r2SCAN+rVV10 predicts that the band of the O-H stretch of OH bonded to Ru and Si (one mode per cell) at the reacting site after the step O-Ru(C5H5)* + H2O → O-Ru(OH)* + CpH (earlier: RuCp2 binds at O-H and loses Cp as CpH) on α-cristobalite SiO2(101) surface with 4.9 single silanol groups per nm² (1.6 nm² cell) (remark: the product may have lower forms) has an average length of the stretching bonds of 0.969 angstrom and a longitudinal Cartesian force constant between the bonded atoms of 46.4 eV/Å².